BiNbC2 (R3m), sheet, 1 layer by optB88-vdW (remark: doubtful) => E$_{vac}$ − E$_{CBM}$ 5.15 eV
rhombohedral ZnCdAsI (R3m), (11$\bar{2}$0)-oriented surface, 4.4 Å film by GGA-PBE => E$_{vac}$ − E$_{CBM}$ 3.16 eV
CdCl2-type CoCl$_2$, two-dimensional crystal, 2 layers by rVV10 => E$_{vac}$ − E$_{CBM}$ 6.07 eV
BaH2 (Pnma), (010) surface, 8.2 Å film by optB88-vdW => E$_{vac}$ − E$_{CBM}$ 1.32 eV